Calculated properties

1. Ti₄AlC₂As in P-6m2, no. 187, +3% [1-100] uniaxial strain, lateral dimensions fixed: PBEsol near-Fermi-level density of states (DOS, window half-width ≈ 0.2 eV) 0.519 states/eV per atom, strain-induced change in total energy 8.536 meV/atom, uniaxial normal stress (compression negative) 6.727 GPa